* CH<sub>3</sub>CHCH<sub>2</sub>* dissociation to CH<sub>3</sub>CHCH* and H* on Mo/Si-terminated t-MoSi<sub>2</sub>(110): optB88-vdW//rev-vdW-DF2 (remark: not checked against measurements) reaction energy with each species adsorbed separately 0.16 eV
* hydrogenated a-SiCN containing 39 atom % H (Si<sub>36</sub>N<sub>22</sub>C<sub>28</sub>H<sub>54</sub> supercell), reaction Si-N + HCl → Si-Cl + H-N of one molecule with one Si-N bond, at one 1.77 Å bond picked as typical, with the attacked Si bonded to 1 N and 3 C, and the leaving N to 3 Si at angles of 113° and 119° to the bond: r²SCAN+rVV10 (remark: this method missed its lab check on reaction energies; the glass is a bond-switching model) product-state energy with the free molecule plus empty glass as the zero of energy (negative = more stable) 0.71 eV